{"formula": "rutile germanium(IV) oxide", "sg": "P42/mnm, no. 136", "case": "point defect Tc_Ge, charge +2, spin 1/2, about D2h symmetry, nucleus: Ge with 6 O at 1.84 to 1.92 Å, 2.96 Å from the atom with the most spin, mean of 2 alike", "xc": "HSE06", "quadrupole coupling eQVzz/h of ⁷³Ge [MHz]": 11.6, "field-gradient asymmetry η": 0.37, "net spin on the atom (in its Voronoi cell) [electrons]": 0.017, "net s spin on the atom (in its PAW sphere) [electrons]": 0.010, "net p spin on the atom (in its PAW sphere) [electrons]": 0.011, "net d spin on the atom (in its PAW sphere) [electrons]": 0.002}